Simulation summary

Q: What does r2SCAN on HSE06 geometries give for the point defect Mg_Zr in monoclinic ZrO₂ (charge -1, spin 1/2, about C1 symmetry, nucleus: Mg with 6 O at 2.02 to 2.23 Å, part of the defect, 2.18 Å from the atom with the most spin) (remark: this charge is never the stable one; the isotropic part lacks core polarization)?
A: The isotropic ²⁵Mg hyperfine coupling a is 2.00 MHz and the axial ²⁵Mg hyperfine coupling b (A∥ = a + 2b) is -0.20 MHz.

Task: estimate the HSE06 hybrid DFT result for Mg on Ti's site in anatase TiO2 (space group I41/amd) (charge -1, spin 1/2, about C2v symmetry, nucleus: Mg with 6 O at 2.01 to 2.18 Å, part of the defect, 2.18 Å from the atom with the most spin) (remark: this charge is never the stable one; the isotropic part lacks core polarization).
Answer: isotropic ²⁵Mg hyperfine coupling a 1.48 MHz and axial ²⁵Mg hyperfine coupling b (A∥ = a + 2b) -0.26 MHz

Q: What does r2SCAN on HSE06 geometries give for the (Mg_Si + Vac_O) complex in α-quartz SiO₂ (space group P3₂21) (charge +1, spin 1/2, about C1 symmetry, nucleus: Mg with 3 O at 1.80 to 1.96 Å, part of the defect, 1.96 Å from the atom with the most spin) (remark: HSE06, which gave the structure, may spread the hole too far; the isotropic part lacks core polarization)?
A: The isotropic ²⁵Mg hyperfine coupling a is 3.92 MHz and the axial ²⁵Mg hyperfine coupling b (A∥ = a + 2b) is -0.20 MHz.

Q: What does PBEsol on HSE06 geometries give for the point defect Mg_Hf in monoclinic ordered Hf₀.₅Zr₀.₅O₂ (space group Pc) (polar orthorhombic phase, Hf and Zr in alternate (001) planes, charge -1, spin 1/2, about C1 symmetry, nucleus: Mg with 6 O at 2.10 to 2.21 Å, part of the defect, 2.11 Å from the atom with the most spin) (remark: the isotropic part lacks core polarization)?
A: The isotropic ²⁵Mg hyperfine coupling a is 2.53 MHz and the axial ²⁵Mg hyperfine coupling b (A∥ = a + 2b) is -0.18 MHz.

Q: What does PBEsol on HSE06 geometries give for the (Mg_In + Vac_O) complex in c-In₂O₃ (charge +2, spin 1/2, on the In site with 6 O at a mean 2.19 Å, about C1 symmetry, nucleus: Mg with 5 O at 1.99 to 2.10 Å, part of the defect, 2.03 Å from the atom with the most spin) (remark: the isotropic part lacks core polarization)?
A: The isotropic ²⁵Mg hyperfine coupling a is 3.63 MHz and the axial ²⁵Mg hyperfine coupling b (A∥ = a + 2b) is -0.11 MHz.

Task: estimate the HSE06 hybrid DFT result for interstitial H in MgO (space group Fm-3m) (charge 0, spin 1/2, about Td symmetry, nucleus: Mg with 1 H at 1.87 Å and 6 O at 2.08 to 2.19 Å, 1.87 Å from the atom with the most spin, mean of 4 alike) (remark: this charge is never the stable one; the isotropic part lacks core polarization).
Answer: isotropic ²⁵Mg hyperfine coupling a 1.98 MHz and axial ²⁵Mg hyperfine coupling b (A∥ = a + 2b) -0.73 MHz

Q: What does DD-PBE0 on HSE06 geometries give for the point defect Mg_Al in alpha-Al₂O₃ (space group R-3c) (charge +1, spin 1, about C1 symmetry, nucleus: Mg with 6 O at 1.94 to 2.36 Å, part of the defect, 2.36 Å from the atom with the most spin) (remark: the isotropic part lacks core polarization)?
A: The isotropic ²⁵Mg hyperfine coupling a is 0.97 MHz and the axial ²⁵Mg hyperfine coupling b (A∥ = a + 2b) is -0.31 MHz.

Q: What does r2SCAN on HSE06 geometries give for the point defect Mg_Si in Si (charge -1, spin 1/2, about C3v symmetry, nucleus: Mg with 4 Si at 2.49 to 2.66 Å, part of the defect, 2.66 Å from the atom with the most spin) (remark: the isotropic part lacks core polarization)?
A: The isotropic ²⁵Mg hyperfine coupling a is 0.04 MHz and the axial ²⁵Mg hyperfine coupling b (A∥ = a + 2b) is -2.86 MHz.

Q: What does r2SCAN on HSE06 geometries give for Mg on Zn's site next to a vacancy of Zn in InGaZnO4 (space group P2/m) (Ga and Zn ordered in rows, charge -1, spin 1/2, about C1 symmetry, nucleus: Mg with 5 O at 1.98 to 2.09 Å, part of the defect, 4.02 Å from the atom with the most spin) (remark: this charge is never the stable one; the isotropic part lacks core polarization)?
A: The isotropic ²⁵Mg hyperfine coupling a is 0.02 MHz and the axial ²⁵Mg hyperfine coupling b (A∥ = a + 2b) is -0.06 MHz.

Q: What does HSE06 hybrid DFT give for Mg on Zn's site next to a vacancy of Zn in wurtzite ZnO (space group P63mc) (charge 0, spin 1, about C1 symmetry, nucleus: Mg with 4 O at 1.89 to 1.98 Å, part of the defect, 3.33 Å from the atom with the most spin) (remark: the isotropic part lacks core polarization)?
A: The isotropic ²⁵Mg hyperfine coupling a is 0.12 MHz and the axial ²⁵Mg hyperfine coupling b (A∥ = a + 2b) is -0.05 MHz.

Q: What does HSE06 hybrid DFT give for Mg on Si's site in β-Si3N4 (space group P63/m) (charge -1, spin 1/2, about Cs symmetry, nucleus: Mg with 4 N at 1.93 to 2.01 Å, part of the defect, 2.01 Å from the atom with the most spin) (remark: the isotropic part lacks core polarization)?
A: The isotropic ²⁵Mg hyperfine coupling a is 2.72 MHz and the axial ²⁵Mg hyperfine coupling b (A∥ = a + 2b) is -0.17 MHz.